Computed values

With DFT (r2SCAN), we obtain for Na2UZr2S6 (space group C2/m) a magnetization M of 0.3 Bohr magnetons per atom.

With DFT (r2SCAN), we obtain for La3Pt3Ga8 (space group C2/m) a DOS at the Fermi level of 0.39 per eV per atom.